[r2SCAN meta-GGA] NbFe3 [P63/mmc]: Drude plasma frequency = 2.51 eV, rms Fermi velocity ⟨v_F²⟩^(1/2) = 1.75 ×10⁵ m/s, resistivity–mean free path product (ρλ) = 16.2 ×10⁻¹⁶ Ω m², plasma frequency along the direction where it is lowest = 2.22 eV, largest intraband plasma frequency = 2.65 eV, figure of merit ρλ along the optimal transport axis = 14.8 ×10⁻¹⁶ Ω m²
[r2SCAN meta-GGA] TiCo2Sn2 [No. 59]: Drude plasma frequency = 3.00 eV, rms Fermi velocity ⟨v_F²⟩^(1/2) = 4.36 ×10⁵ m/s, resistivity–mean free path product (ρλ) = 26.0 ×10⁻¹⁶ Ω m², plasma frequency along the direction where it is lowest = 1.18 eV, largest intraband plasma frequency = 3.87 eV, figure of merit ρλ along the optimal transport axis = 16.0 ×10⁻¹⁶ Ω m²
[r2SCAN meta-GGA] Sr2AuGe2Si [No. 69]: Drude plasma frequency = 1.76 eV, rms Fermi velocity ⟨v_F²⟩^(1/2) = 4.81 ×10⁵ m/s, resistivity–mean free path product (ρλ) = 78.4 ×10⁻¹⁶ Ω m², plasma frequency along the direction where it is lowest = 1.38 eV, largest intraband plasma frequency = 1.95 eV, figure of merit ρλ along the optimal transport axis = 61.8 ×10⁻¹⁶ Ω m²
[r2SCAN+rVV10] LaTiTe3 [No. 12]: Drude plasma frequency = 0.98 eV, rms Fermi velocity ⟨v_F²⟩^(1/2) = 2.19 ×10⁵ m/s, resistivity–mean free path product (ρλ) = 122 ×10⁻¹⁶ Ω m², plasma frequency along the direction where it is lowest = 0.60 eV, largest intraband plasma frequency = 1.33 eV, figure of merit ρλ along the optimal transport axis = 70.9 ×10⁻¹⁶ Ω m²